DFT results

ωB97M-V/SMD//B3LYP-D4 with 12 explicit outer waters gives the [MoO(OH)5]²⁻ anion in water (octahedral coordination, spin doublet) an average total IAO charge on the outer-sphere water molecules of -0.71 e.